amorphous InGaZnO₄ (a-InGaZnO₄), O atom (bonded to 2 In and 1 Ga; 3.94 Å from the defect) at an O vacancy (charge 0; the missing O was bonded to 2 In and 1 Zn; nearest metals In at 1.8 Å, In at 1.8 Å, Zn at 2.9 Å, Zn at 3.4 Å and Ga at 3.6 Å) by HSE06 on r2SCAN geometries (remark: such values missed their lab check; a learned potential made the glass) -> ¹⁷O quadrupole coupling C_Q (eQV_zz/h) 5.52 MHz